First-principles data

crystal & symmetry & case & functional & remark & adsorption energy per H atom relative to ½ H$_2$ (negative = bound, no ZPE) [eV] \\
\hline
cobalt monosilicide & P2$_1$3 & self-supporting film (orientation (100), thickness 1.75 nm), 32 atomic planes, top and bottom both Co/Si-terminated, each 0.87 Å from the next Co/Si layer inward as cut, ordered overlayer of 5.2 H adatoms per nm² on the upper surface & PBEsol on rescaled r2SCAN geometries & not checked against measurements & -0.30 \\